overlayer of CH3O on Al-terminated NiAl(100), 1.0 nm² of surface per periodic cell | rev-vdW-DF2 (remark: not checked against measurements) | average formation energy per adsorbate at a coverage of 10.0 nm⁻², relative to gas-phase CH4, H2O and H2: -0.40 eV | average formation energy per adsorbate at a coverage of 11.0 nm⁻², relative to gas-phase CH4, H2O and H2: -0.20 eV | average formation energy per adsorbate at a coverage of 12.1 nm⁻², relative to gas-phase CH4, H2O and H2: -0.02 eV